Calculated properties

r2SCAN gives ZrNF (R-3m, rhombohedral) a bulk modulus B of 48 GPa.
r2SCAN+rVV10 gives Nb₃S₂ (I4/mmm, tetragonal) a bulk modulus B of 83 GPa.
r2SCAN predicts that Ra2HCl2F (P4/nmm) has a bulk modulus B of 37 GPa.
r2SCAN predicts that Hf₂ZnC (Cmcm, orthorhombic) has a bulk modulus B of 146 GPa.
PBEsol predicts that CoSn (P2₁3, cubic) has a bulk modulus B of 151 GPa.
r2SCAN gives Mg₇In₅ (P4/mmm, tetragonal) a bulk modulus B of 46 GPa.
r2SCAN+U predicts that RbV₄O₈ (C2/m, monoclinic) has a bulk modulus B of 154 GPa.
r2SCAN+U gives La₇Mo₇O₃₀ (R-3, rhombohedral) a bulk modulus B of 115 GPa.